At the HSE06 level, triclinic Ta3VO10 [P1] shows a mass density of 7.699 g/cm³, a mean nearest-neighbor separation of 1.830 Å, a cell parameter a of 4.829 Å, a b-axis length of 5.482 Å, a lattice parameter c of 6.709 Å and an average distance from Ta to its 6 nearest neighbors of 1.995 Å.
According to optB88-vdW, monoclinic Rb2Li2SiO4 [C2/m] has an effective mass of electrons of 0.37 m_0.
According to optB88-vdW, hexagonal Hf4AsC2S [P-6m2] has a formation energy of -1.27 eV/atom.
According to PBEsol, monoclinic GdSiO [C2/m] (-2% axial strain in the [11-20] direction) has a highest Γ-point phonon frequency of the simulation cell of 495.3 cm^-1, a largest on-site spin moment of 6.795 μ_B, an energy difference ΔE with respect to the unstrained lattice of 3.616 meV/atom and an applied uniaxial stress (σ > 0 for tension) of -3.341 GPa.
According to N12, tetragonal AuAgIn [P4/nmm] has a formation energy of -0.10 eV/atom.
According to PBEsol, SrPt2Au3 [P6/mmm] has an in-plane ρ0 × λ (⊥ c) of 17.14 10⁻¹⁶ Ω m², a ρ × λ parallel to the c axis of 9.784 10⁻¹⁶ Ω m², a Hill-averaged Poisson ratio of 0.339, a longitudinal wave speed cL in a polycrystal of 3.686 km/s, a polycrystalline transverse sound velocity of 1.821 km/s and a Debye temperature (elastic) of 225.2 K.
At the PBEsol level, tetragonal NiLi3 [P4/mmm] (cell parameters taken from NiAu3) shows a mean nearest-neighbor separation of 2.599 Å and an avg. 1NN shell distance (Li site) of 2.863 Å.
At the HSE06 level, CaMgTl2I6 [Pm] shows a calculated band gap of 3.48 eV.
According to HISS, tetragonal TaPd [P4/nmm] (+0.8% axial strain in the [100] direction) has a DOS within ~0.2 eV of EF of 0.331 states/eV per atom, an average Fermi velocity of 6.458 10⁵ m/s, an energy difference ΔE with respect to the unstrained lattice of 0.525 meV/atom and an applied uniaxial stress (σ > 0 for tension) of 1.366 GPa.
At the HSE06 level, rhombohedral Cd5SeTe4 [R3m] (biaxial ε∥ = -1%, (0001) plane) shows an out-of-plane strain ε⊥ for the (0001) orientation of 0.790 %.
At the r2SCAN+D4+SOC level, trigonal InGaSeTe [P3m1] (biaxial ε∥ = -1%, (0001) plane) shows an average volume per atom of 29.9 Å3/atom.
According to LDA, Rh2AgZn3 [P4/mmm] has a formation energy of -0.34 eV/atom.